{"formula": "diamond cubic Si", "sg": "Fd-3m", "case": "Au_i, charge state +1", "xc": "DFT-PBEsol", "remark": "from a small supercell, whose images affect the defect strongly", "separation between the gold atom and each of its 6 nearest silicon atoms [Å]": 2.44}